Computed values

compound; symmetry; system; functional; remark; result; experiment
CoPd; P21/m; -; r2SCAN; -; "DOS near EF (about ±0.4 eV) 0.845 states/eV per atom; spin polarisation of the electronic states near the Fermi level -72.30 %; largest atomic spin magnetic moment 2.122 μ_B"; CoPd (phase not stated): ordered moment 1.97 μB (for Co, neutron diffraction)
Na₂CsH₂F; Immm; -; HISS+SOC; -; "calculated smallest valence-to-conduction band gap at the same k-point 4.496 eV; direction-averaged hole mass mh (harmonic mean) 1.000 m0"; -
Fe-Co-Pt-Ni compound FeCoPt₄Ni₃; Cm; -; BEEF-vdW; doubtful: it includes the strain energy of another functional's geometry; energy relative to the composition-weighted average of Fe₂Pt₄Ni₃ and Co₂Pt₄Ni₃ in their C2/m forms 0.021 meV atom⁻¹; -
Sr-Ag-In compound Sr₂Ag₆In; P3̄m1; -; r2SCAN; -; formation energy from the elements -0.24 eV atom⁻¹; -
RbCs₂OCl; Cmcm; -; HSE06; -; "calculated largest gap near EF 2.239 eV; calculated electronic gap between occupied and empty levels 2.239 eV"; -
Co-Ni-Ga compound Co₂NiGa₃; P4/mmm; -; HSE06; -; DOS near EF (about ±0.4 eV) 0.221 states/eV per atom; -
GdNiAl₄Ge₂ (gadolinium nickel aluminum germanide); R3̄m; -; PBEsol; doubtful; spin polarisation of the electronic states near the Fermi level -9.24 %; -
Ca2Zn3Ge; Pmc21; -; HSE06; -; DOS near EF (about ±0.4 eV) 0.287 states/eV per atom; -
TiNb₂Si₂ (titanium niobium silicide); P4/mbm; (100)-oriented surface, 10.0 Å thick layer; LDA; -; DOS near EF (about ±0.2 eV) 0.853 states/eV per atom; -
CoNiB₂ (cobalt nickel boride); Pmc2₁; -; PET-OMat-S (machine-learned potential); -; bulk modulus B0 278 GPa; -
Hg₇MgS₂Te₆; Pm; -; HSE06; -; calculated electronic band gap 0.21 eV; -
Y₆Al₂C (yttrium aluminum carbide); Fm3̄m; (111)-oriented surface, 22.1 Å thick layer; LDA; -; workfunction 3.79 eV; -
Hf₃S₅Te; P31m; neutral Te-on-S antisite defect (site 1 of 2), 27-atom cell, chemical potentials of the pure elements; SevenNet-l3i5 (machine-learned potential); doubtful: it includes the strain energy of another functional's geometry; ΔEf 1.35 eV; -
AlIn₂NAs₂; P3m1; (112̄0)-oriented surface, 3.9 Å thick layer; r2SCAN+D3(BJ)-ATM; -; ionization energy 5.60 eV; -
CoMoP₂ (cobalt molybdenum phosphide); P6₃/mmc; (112̄0)-oriented surface, 8.2 Å thick layer; r2SCAN; -; E_surf 2.43 J/m2; -
Co-Al compound CoAl₆; Fmmm; -; r2SCAN; -; V/N 14.6 Å³ per atom; -